Calculated properties

β-trisilicon tetranitride (P63/m, No. 176), V_{Si}–H_{i} center, total magnetization (μB): 1 for q = 0, 0 for q = -1; HISS (remark: such values missed their lab check); structural relaxation energy of the q = 0 state from the atomic positions of the q = -1 state 0.95 eV; Huang–Rhys factor in charge state 0, starting from the geometry of charge state -1 12; effective phonon energy ħΩ in charge state 0, along the 0/-1 configuration coordinate 75 meV; structural relaxation energy of the q = -1 state from the atomic positions of the q = 0 state 1.01 eV; Huang–Rhys factor in charge state -1, starting from the geometry of charge state 0 11; effective phonon energy ħΩ in charge state -1, along the 0/-1 configuration coordinate 82 meV
alpha-quartz silicon dioxide (P3221, No. 154), F_{O}–Sn_{Si} center, spin-polarized, total moment 1 μB at charge state 0 and 0 μB at charge state -1, not the lowest-energy structure but a metastable one at charge state -1; DFT (r2SCAN) (remark: it has rearranged away from the named sites; such values missed their lab check); structural relaxation energy of the q = 0 state from the atomic positions of the q = -1 state 1.20 eV; Huang–Rhys factor in charge state 0, starting from the geometry of charge state -1 62; effective phonon energy ħΩ in charge state 0, along the 0/-1 configuration coordinate 15 meV; structural relaxation energy of the q = -1 state from the atomic positions of the q = 0 state 1.34 eV; Huang–Rhys factor in charge state -1, starting from the geometry of charge state 0 56; effective phonon energy ħΩ in charge state -1, along the 0/-1 configuration coordinate 19 meV